Simulation summary

Compound & Case & Functional & Remark & Quadrupole coupling C_Q of ¹¹⁵In [MHz] \\
\hline
a-InGaZnO$_4$ (low density, 5.24 g/cc) & In atom (bonded to 6 O; 3.37 Å from the defect) at interstitial H (charge -1; as a hydroxyl; nearest metals Zn at 2.5 Å, In at 2.7 Å, In at 2.9 Å, Zn at 3.0 Å and In at 3.4 Å) & HSE06 on r2SCAN geometries & such values missed their lab check, which had only other elements; a learned potential made the glass; the structure isn't a minimum in HSE06; it may ionize in a larger cell; metals trap two of the electrons, and in HSE06 such forms are almost never as stable as charge +1 & 248 \\